Computed values

Task: estimate the r2SCAN meta-GGA result for LaPdZnGe2 [I-4m2] (remark: metallic, and in good metals electrons carry most of the heat).
Answer: electronic thermal conductivity from the Wiedemann–Franz law at room temperature 26 W/mK, shear sound velocity 2.45 km s⁻¹, Debye-averaged speed of sound 2.73 km s⁻¹, Debye temperature 303 K and minimum lattice thermal conductivity 0.73 W/mK

Task: estimate the r2SCAN meta-GGA result for YRu2Ga2B [P4/mmm] (remark: metallic, and in good metals electrons carry most of the heat).
Answer: electronic thermal conductivity from the Wiedemann–Franz law at room temperature 28 W/mK, B/G 1.65, speed of longitudinal sound waves 6.13 km s⁻¹, shear sound velocity 3.55 km s⁻¹, Debye-averaged speed of sound 3.94 km s⁻¹, Debye temperature 469 K and minimum lattice thermal conductivity 1.2 W/mK